Task: estimate the DFT-PBEsol result for Bi2 Fe1 La6 Ru1 in R3m, rhombohedral (remark: doubtful: the cell and its end members may not have kept one structure).
Answer: formation energy referenced to the R3m phases of La3FeBi and La3RuBi -0.679 meV atom⁻¹